{"formula": "AlCV2 MAX phase", "sg": "P63/mmc", "case": "neutral point defect C_{Al}, 32-atom cell, from the pure elements", "xc": "DFT (r2SCAN)", "formation energy [eV]": 4.45}
{"formula": "Al3AuNi4", "sg": "P4/mmm", "case": "point defect Zn_{Al} (site 1 of 3), 1 in 12", "xc": "DFT (r2SCAN)", "substitution energy [eV]": 0.90}
{"formula": "CSc4Se3", "sg": "Cmmm", "xc": "BLYP", "volume [Å³/atom]": 19.5}
{"formula": "CsNaS2Zn", "case": "slab model of the (001) surface, about 8 Å thick (on the ordered crystal's own axes), with Se for the outermost S", "xc": "HSEsol", "ionization potential [eV]": 5.11}
{"formula": "CaP3Rh4", "sg": "P4/mmm", "case": "neutral point defect P_{Ca}, 32-atom cell", "xc": "hybrid DFT (HSE06)", "density of states within about 0.4 eV of the Fermi level [states/eV per atom]": 0.276}
{"formula": "InNbS2 (11-20)", "sg": "P-6m2", "case": "6.6 Å film", "xc": "hybrid DFT (HSE06)", "theoretical band gap [eV]": 0.00}
{"formula": "Ni4Pd3PtSi8", "sg": "Pm", "case": "neutral point defect V_{Si} (site 5 of 6), 32-atom cell, from the pure elements", "xc": "DFT-PBEsol", "formation energy [eV]": 1.60}
{"formula": "BrCl2CsPb", "sg": "P4/mbm", "xc": "hybrid DFT (HSE06)", "volume [Å³/atom]": 37.5}
{"formula": "CuIrS2 (100)", "sg": "P2/m", "case": "17.7 Å film", "xc": "MACE-MPA-0 (machine-learned potential)", "surface energy [J/m2]": 0.90}
{"formula": "Ga4Zr5", "sg": "P63/mcm", "case": "point defect Na_{Zr} (14-fold site), 1 in 20", "xc": "hybrid DFT (HSE06)", "substitution energy [eV]": 2.11}
{"formula": "As2SSe2", "sg": "C2/m", "case": "point defect Sb_{As} (6-fold site), 1 in 12", "xc": "r²SCAN+D4", "theoretical widest gap near the Fermi level [eV]": 0.726, "theoretical gap between filled and empty levels [eV]": 0.726, "measured": "undoped As2SSe2 (amorphous): optical gap = 1.62 eV (298 K, glass; edge at 15% transmission, 0.178 cm thick (absorption about 8 cm-1), optical transmission)"}
{"formula": "GeNbTi", "sg": "P-62m", "xc": "hybrid DFT (HSE06)", "theoretical band gap [eV]": 0.00}
{"formula": "Tl2TiCl2Br4", "sg": "C2/m", "xc": "vdW-DF2", "remark": "doubtful: it includes the strain energy of another functional's geometry", "formation energy [eV/atom]": -1.46}
{"formula": "MoTa3 (100)", "sg": "I4/mmm", "case": "4.6 Å film", "xc": "DFT (r2SCAN)", "mean distance to the nearest neighbour [Å]": 2.649, "distance between the film's outermost nuclei [Å]": 2.411, "shortest distance between two atoms [Å]": 2.594}
{"formula": "H5NiSr2 (100)", "sg": "I4mm", "case": "10.3 Å film", "xc": "r²SCAN+rVV10", "work function [eV]": 2.39}
{"formula": "Ba2O9V3", "sg": "P21", "case": "point defect Sr_{Ba} (10-fold site), 1 in 4", "xc": "AM05", "net spin moment of the cell [μB]": 2, "largest spin moment on one atom [μB]": 0.913}
{"formula": "NbO4Y (010)", "sg": "P2/c", "case": "5.4 Å film", "xc": "hybrid DFT (HSE06)", "electron affinity [eV]": 2.58}
{"formula": "CrMoV2", "sg": "P4/mmm", "case": "neutral point defect v_{V}, 32-atom cell, from the pure elements", "xc": "hybrid DFT (HSE06)", "remark": "doubtful: it includes the strain energy of another functional's geometry", "formation energy [eV]": 3.89}
{"formula": "GeIrY (110)", "sg": "Pnma", "case": "5.4 Å film", "xc": "DFT-PBEsol", "surface energy [J/m2]": 1.88}
{"formula": "kesterite Ag2GeSe4Zn", "case": "point defect As_{Se}, 1 in 16", "xc": "PET-OMat-S (machine-learned potential)", "substitution energy [eV]": 1.14}
{"formula": "B2Ir3Lu", "sg": "P6/mmm", "case": "neutral point defect V_{B}, 36-atom cell, from the pure elements", "xc": "MS-PBEl", "remark": "doubtful: it includes the strain energy of another functional's geometry", "formation energy [eV]": 0.82}
{"formula": "BaCuP2O7", "sg": "P-1", "case": "neutral O vacancy (site 6 of 7), 44-atom cell", "xc": "hybrid DFT (HSE06)", "largest shift of a host atom [Å]": 0.280}
{"formula": "PtSr2Zn (010)", "sg": "P21/m", "case": "8.8 Å film", "xc": "MACE-MPA-0 (machine-learned potential)", "surface energy [J/m2]": 0.56}
{"formula": "GdPtSi", "sg": "I41md", "case": "(100) surface, 8.2 Å film", "xc": "hybrid DFT (HSE06)", "remark": "doubtful: it includes the strain energy of another functional's geometry", "surface energy [J/m2]": 1.54}